crystal; space group; case; method; result
BGa2Mn2Y2; C2/m; -0.5% (100) biaxial strain; DFT (r2SCAN); "longest Ga bond length in the first coordination shell 2.592 Å; (100) out-of-plane strain 0.352 %"
Ga2O3; Pnma; uniaxial [100] strain of +1.5%; r2SCAN+D3(BJ); "longest Ga bond length in the first coordination shell 1.981 Å; mean transverse strain ε_trans -0.478 %"
Al2Ga3Zr3; Pmmm; -; DFT (r2SCAN); longest Ga bond length in the first coordination shell 3.169 Å
GaSi3Sr4; Pmm2; -; DFT (r2SCAN); longest Ga bond length in the first coordination shell 2.550 Å